First-principles data

At the r2SCAN level, B diffusion along the Σ5 (001) twist grain boundary in bcc W (remark: this method missed its lab check) shows a segregation energy from its most stable site in bulk W (negative if bound) of -4.51 eV.